Simulation summary

| formula | space group | case | method | remark | result | measured |
|---|---|---|---|---|---|---|
| Pt2Si3 | P63/mmc | +1% uniaxial strain along [11-20], other dimensions held | OFR2 | - | reflectance R at λ = 589 nm 48.23 %; refractive index n (λ = 589 nm) 2.947; k (589 nm) 2.681; refractive index n (λ = 193 nm) 2.076; k (193 nm) 2.043 | - |
| Au4Ge | P4/nbm | - | PBEsol | - | reflectance R at λ = 589 nm 70.69 %; refractive index n (λ = 589 nm) 2.421; k (589 nm) 4.619; k (193 nm) 1.815 | - |
| BiO6Ru2 | P-31m | (0001) plane strained biaxially by +1% | OFR2 | - | reflectance R at λ = 589 nm 21.09 %; refractive index n (λ = 589 nm) 2.495; k (589 nm) 0.657; refractive index n (λ = 193 nm) 1.922; k (193 nm) 1.586 | - |
| MgSiO3 post-perovskite | Cmcm | -3% biaxial strain in the (001) plane | PBEsol | - | reflectance R at λ = 589 nm 8.887 %; refractive index n (λ = 589 nm) 1.849; k (589 nm) 0.000; refractive index n (λ = 193 nm) 2.094; k (193 nm) 0.089 | unstrained MgSiO3 (clinoenstatite): refractive index = 1.66 (at 589 nm, single value) |
| Al3As2B3N4 | Amm2 | - | rev-vdW-DF2 | - | reflectance R at λ = 589 nm 24.76 %; refractive index n (λ = 589 nm) 2.937; k (589 nm) 0.338; refractive index n (λ = 193 nm) 2.017; k (193 nm) 1.734 | - |
| CoNi3Pt2Si6 | P4mm | uniaxial [110] strain of +1%, laterally clamped | r²SCAN | - | reflectance R at λ = 589 nm 51.21 %; refractive index n (λ = 589 nm) 3.474; k (589 nm) 2.909; refractive index n (λ = 193 nm) 1.974; k (193 nm) 2.497 | - |
| A15 Mo3Si | Pm-3n | (001) plane strained biaxially by +1.5% | r²SCAN | - | reflectance R at λ = 589 nm 58.90 %; refractive index n (λ = 589 nm) 4.420; k (589 nm) 3.694; refractive index n (λ = 193 nm) 1.789; k (193 nm) 2.703 | - |
| AuRuTi4 | P4/mmm | ε_[001] = +2.4%, uniaxial | MS-PBEl | - | reflectance R at λ = 589 nm 58.88 %; refractive index n (λ = 589 nm) 3.735; k (589 nm) 3.730; refractive index n (λ = 193 nm) 1.134; k (193 nm) 2.375 | - |
| ordered CsTe0.75Se0.25 | Pm | - | TASK | - | reflectance R at λ = 589 nm 13.76 %; refractive index n (λ = 589 nm) 2.179; k (589 nm) 0.005; refractive index n (λ = 193 nm) 1.814; k (193 nm) 1.115 | - |
| Hf2Ni4ZnGa | P-3m1 | +1.6% uniaxial strain along [1-100] | LAK | - | reflectance R at λ = 589 nm 46.02 %; refractive index n (λ = 589 nm) 2.555; k (589 nm) 2.509; refractive index n (λ = 193 nm) 1.436; k (193 nm) 2.223 | - |
| VCuCd2 | P4/mmm | - | r²SCAN | - | reflectance R at λ = 589 nm 64.22 %; refractive index n (λ = 589 nm) 5.362; k (589 nm) 4.412; refractive index n (λ = 193 nm) 0.903; k (193 nm) 1.919 | - |
| Hf2Hg3Rh | P4mm | - | r²SCAN | - | reflectance R at λ = 589 nm 51.16 %; k (589 nm) 2.922; refractive index n (λ = 193 nm) 1.084 | - |
| PdTe5 | C2/m | (001) plane strained biaxially by -2% | r²SCAN | - | reflectance R at λ = 589 nm 65.47 %; refractive index n (λ = 589 nm) 3.278; k (589 nm) 4.435; refractive index n (λ = 193 nm) 1.557; k (193 nm) 1.444 | - |
| Al2BaO6Sn | P4/mmm | in the unit cell of BaTi2SnO6 | PBEsol | - | reflectance R at λ = 589 nm 8.677 %; refractive index n (λ = 589 nm) 1.653; k (589 nm) 0.449; refractive index n (λ = 193 nm) 2.037; k (193 nm) 1.104 | - |
| Pt4NiCu5 | P4/mmm | +2% biaxial strain in the (001) plane | r²SCAN | - | reflectance R at λ = 589 nm 61.08 %; refractive index n (λ = 589 nm) 2.295; refractive index n (λ = 193 nm) 1.378; k (193 nm) 1.607 | - |
| Hf2N | I41/amd | in the unit cell of Ti2N | r²SCAN | - | reflectance R at λ = 589 nm 56.98 %; refractive index n (λ = 589 nm) 3.005; k (589 nm) 3.450; refractive index n (λ = 193 nm) 1.852; k (193 nm) 1.438 | - |
| Al3Ga3N5P | Pmm2 | ε_[010] = -0.5%, uniaxial | PBEsol | - | reflectance R at λ = 589 nm 18.76 %; refractive index n (λ = 589 nm) 2.524; k (589 nm) 0.102; refractive index n (λ = 193 nm) 2.482; k (193 nm) 1.942 | - |
| NaLiRu2Se6 | C2 | - | PBEsol | - | reflectance R at λ = 589 nm 37.48 %; refractive index n (λ = 589 nm) 3.112; k (589 nm) 1.732; refractive index n (λ = 193 nm) 1.774; k (193 nm) 1.496 | - |
| InNi2Ti2 | P4/mbm | - | LAK | - | reflectance R at λ = 589 nm 57.71 %; refractive index n (λ = 589 nm) 3.318; k (589 nm) 3.569; refractive index n (λ = 193 nm) 1.397; k (193 nm) 2.098 | - |
| S2Se4TiW2 | P3m1 | - | r2SCAN+D3(BJ) | - | reflectance R at λ = 589 nm 34.01 %; refractive index n (λ = 589 nm) 3.683; k (589 nm) 0.627; refractive index n (λ = 193 nm) 1.647; k (193 nm) 2.224 | - |
| Cu3Fe2Ge | P63/mmc | - | PBEsol | - | reflectance R at λ = 589 nm 60.03 %; refractive index n (λ = 589 nm) 2.697; refractive index n (λ = 193 nm) 1.450; k (193 nm) 1.971 | - |
| Cd2S4TeZn3 | R3m | in the unit cell of Mg2Zn3S4Te | PBEsol | - | reflectance R at λ = 589 nm 24.42 %; refractive index n (λ = 589 nm) 2.944; k (589 nm) 0.158; refractive index n (λ = 193 nm) 1.905; k (193 nm) 2.005 | - |
| Ca2CuO8PbSi2 | P-3m1 | - | PBEsol | - | reflectance R at λ = 589 nm 13.19 %; refractive index n (λ = 589 nm) 2.127; k (589 nm) 0.149; refractive index n (λ = 193 nm) 2.277; k (193 nm) 1.375 | - |
| V5Ru4Ir | P4/mmm | - | PBEsol | - | reflectance R at λ = 589 nm 62.94 %; refractive index n (λ = 589 nm) 4.566; k (589 nm) 4.279; refractive index n (λ = 193 nm) 0.785; k (193 nm) 2.745 | - |
| Bi2KO6Ru | R3 | -3.6% equibiaxial strain in (0001), other strain components zero | r²SCAN | doubtful | reflectance R at λ = 589 nm 23.21 %; refractive index n (λ = 589 nm) 2.227; k (589 nm) 1.090; refractive index n (λ = 193 nm) 2.338; k (193 nm) 1.620 | - |
| AlGa2Ni3 | P4/mmm | at a pressure of 2.5 GPa | r²SCAN | - | reflectance R at λ = 589 nm 37.10 %; refractive index n (λ = 589 nm) 2.486; k (589 nm) 1.912; refractive index n (λ = 193 nm) 2.144; k (193 nm) 2.925 | - |
| stannite Cu2HgSnSe4 | I-42m | +2% biaxial strain in the (001) plane | r²SCAN | - | reflectance R at λ = 589 nm 27.23 %; refractive index n (λ = 589 nm) 2.644; k (589 nm) 1.120; refractive index n (λ = 193 nm) 2.089; k (193 nm) 1.696 | - |
| IrMg3O6 | R-3 | (0001) plane strained biaxially by +1% | r²SCAN | - | reflectance R at λ = 589 nm 31.70 %; refractive index n (λ = 589 nm) 1.616; k (589 nm) 1.619; refractive index n (λ = 193 nm) 2.044; k (193 nm) 1.149 | - |
| AlGa2InSb4 | C2 | - | optPBE-vdW | - | reflectance R at λ = 589 nm 42.31 %; refractive index n (λ = 589 nm) 3.649; k (589 nm) 1.921; refractive index n (λ = 193 nm) 0.713; k (193 nm) 2.034 | - |
| As4BiLa5 | I4/mmm | - | r²SCAN | - | reflectance R at λ = 589 nm 33.21 %; refractive index n (λ = 589 nm) 3.175; k (589 nm) 1.259; refractive index n (λ = 193 nm) 1.392; k (193 nm) 2.360 | - |
| TiNbAl6 | Cmme | at 4 GPa | PBEsol | - | reflectance R at λ = 589 nm 50.86 %; refractive index n (λ = 589 nm) 4.437; k (589 nm) 2.561; refractive index n (λ = 193 nm) 1.036; k (193 nm) 3.247 | - |
| Al2As2In3N3 | Cm | - | r²SCAN | - | reflectance R at λ = 589 nm 26.88 %; refractive index n (λ = 589 nm) 3.122; k (589 nm) 0.295; refractive index n (λ = 193 nm) 2.114; k (193 nm) 2.060 | - |